At the r2SCAN+rVV10, with faces that a learned potential relaxed and DFT didn't level, NdCsTe<sub>4</sub> in #125 (face: (0 0 1)) shows a formation energy of a 5 nm particle, from slabs that a learned potential relaxed and DFT didn't of -1.036 eV per atom.